Computed values

crystal & symmetry & system & method & remark & result \\
\hline
CH₃C(CH₂)CH₃ on Mo(321) & - & - & r²SCAN+rVV10//rev-vdW-DF2 & the same calculation in rev-vdW-DF2 missed its lab check on binding energies & harmonic ΔG_ads at 200 °C, 10 Pa -0.71 eV; harmonic ΔG_ads at 300 °C, 10 Pa -0.46 eV; harmonic ΔG_ads at 400 °C, 10 Pa -0.20 eV \\
Al4Ca & I4/mmm & - & HSE06 & not checked against measurements & ballistic conductance per unit area across the (001) plane 0.243 ×10¹⁵ S/m²; ballistic conductance per unit area across the (100) plane 0.451 ×10¹⁵ S/m²; ballistic conductance per unit area across the (110) plane 0.453 ×10¹⁵ S/m²; ballistic conductance per unit area across the (101) plane 0.429 ×10¹⁵ S/m²; ballistic conductance per unit area across the (111) plane 0.441 ×10¹⁵ S/m²; direction-averaged specific Sharvin conductance 0.389 ×10¹⁵ S/m² \\
reaction (COF)₂(g) + e⁻ → FCO⁺(g) + FCO(g) + 2e⁻ & - & parent molecule: oxalyl fluoride & B2GP-PLYP-D3(BJ)//ωB97X-D3(BJ) & this method's mean absolute error is over its lab check's limit & thermodynamic threshold energy at 0 K 12.88 eV \\
an interstitial H2 molecule in amorphous Ga-Zn oxide (Ga:Zn = 2:1) & - & - & HISS & a learned potential made the glass; not checked against measurements & standard deviation of the lowest single-hop H₂ migration barrier over void-adjacent sites in charge state 0 0.49 eV; site-to-site standard deviation of the lowest barrier for splitting H₂ into one metal-bonded hydrogen and a hydroxyl group in a single hop (sites beside voids, charge 0) 0.29 eV \\
bare W(110) & - & reaction Hf(OtBu)4 → Hf(OtBu)3* + OtBu* (Hf(OtBu)4 = tetrakis(tert-butoxo)hafnium) at a full inhibitor layer of pyridine (bound by pyridine → C5H4N* + ½ H2; 4.7 per nm²), 1.48 nm² cell, gas at 10 Pa & transition-state theory on rev-vdW-DF2//r²SCAN+rVV10 & not checked against measurements; a structure isn't fully relaxed; from a constrained structure, not a true saddle; the inhibitors move aside, over an unknown barrier; with estimated vibrations & log k (base 10, k in s⁻¹) for the surface reaction from the adsorbed state at 250 °C -41.1 \\
monoclinic HfO₂ & - & hydrogen incorporated on the oxygen sublattice, threefold O site, charge +1 & r2SCAN & - & shortest H–O interatomic distance 2.43 Å; radial force constant of the shortest H–O pair 2.1 eV/Å²; H–O distance to the 2nd nearest O atom 2.47 Å; k_stretch(H–O) for the 2nd closest O atom to H 1.9 eV/Å² \\
Bi-doped polar orthorhombic ZrO₂ (Pca2₁) with Bi on 12.5% of cation sites and charge-compensating vacancies on 3.12% of O sites & - & stress-free, one quasi-random Zr28Bi4O62 cell & HSE06 on r²SCAN+rVV10 geometries & not checked against measurements & theoretical band-gap energy (counting any defect levels) 3.59 eV \\
IrF⁻ + CO dissociation channel of gas-phase IrF(CO)⁻ & - & - & ωB97M-V//ωB97X-D3(BJ) & not checked against measurements & energy of dissociation at 0 K 3.90 eV \\
an isolated pair of neutral Kr and Pd atoms & - & lowest electronic state found, relative to the separate atoms & scalar-relativistic ωB97M-V & not checked against measurements & interaction energy at a separation of 0.3 Å 10031.7 eV; interaction energy at a separation of 0.35 Å 6769.2 eV; interaction energy at a separation of 0.4 Å 4805.0 eV; interaction energy at a separation of 0.45 Å 3397.4 eV; interaction energy at a separation of 0.5 Å 2430.3 eV; interaction energy at a separation of 0.6 Å 1351.8 eV \\
Hf₃Te₂ & #139 & r2SCAN structure & r²SCAN + spin-orbit coupling & without dispersion, so weakly bound layers or chains may lie too far apart & Fermi velocity averaged over the Fermi surface 4.96 ×10⁵ m/s \\
clean ruthenium (0001) surface & - & methoxo(methyl)bis(methylcyclopentadienyl)hafnium adsorbed on a full inhibitor layer of pyridine (bound by pyridine → pyridine*; 2.5 per nm²), 1.57 nm² cell & optB88-vdW//r²SCAN+rVV10 & not checked against measurements & non-dissociative adsorption energy (negative if bound) -1.04 eV \\
amorphous In-Ga-Zn oxide (In:Ga:Zn = 3:1:1) & - & In atom (neighbours O at 2.14, 2.14, 2.15, 2.18 and 2.22 Å; nearest metal Zn at 3.02 Å; 4.5 Å from the defect) at an O vacancy (charge +1; the missing O was bonded to 3 In and 1 Zn; nearest metals In at 2.1 Å, In at 2.3 Å, Zn at 2.6 Å, In at 2.7 Å and Zn at 2.9 Å) & r2SCAN & a learned potential made the glass; it may ionize in a larger cell; this form is never the stable one in HSE06 & s contribution to the local spin moment in the PAW sphere 0.005 electrons; atomic p spin population (PAW sphere) 0.000 electrons; d spin density integrated over the atom's PAW sphere 0.000 electrons \\
3C-SiC & #216 & tantalum incorporated on the silicon sublattice, charge +1, no free-carrier scattering, 1e20 defects/cm³ & r²SCAN + T-matrix and Boltzmann transport & this method missed its lab check on dopants that give free carriers; the defect's scattering is probably a little low & suppression of the phonon thermal conductivity at 300 K 67 %; increase in inverse thermal conductivity at 300 K 4.0 m K/kW \\
[Bi(H₂O)₈]3+ cation in aqueous media & - & square antiprismatic, singlet & ωB97M-V/SMD//B3LYP-D4 with no outer waters & - & E(HOMO) -11.112 eV; LUMO energy (may be a diffuse state) 0.342 eV; solvation energy ΔE_solv in implicit solvent -1848.2 kJ/mol; dipole moment in the center-of-mass frame 4.78 D \\
reaction (Cp)* → CHCHCHCHCH* on Rh(111) precovered with 4.0 CO per nm² & - & 1.01 nm² cell & rev-vdW-DF2 & not checked against measurements & reaction energy with each species adsorbed separately 0.49 eV \\
an N dangling bond (backed by two Si and one Ga) near the interface of Si3N4 on the polar faces of GaN & - & 1.1 Å into the amorphous Si3N4 from interface 1, the Ga face, (0001), of GaN against Si3N4, total charge 0, reaction: N• + H2 → N-H + H & HSE06 & one path at one site in one model; the released atom ends up bonded, not free; an end point may not be fully relaxed; not checked against measurements & initial-state energy relative to the isolated neutral dangling bond and gas-phase H₂ 1.86 eV; reaction energy referenced to isolated reactants, with the products fully separated 0.34 eV \\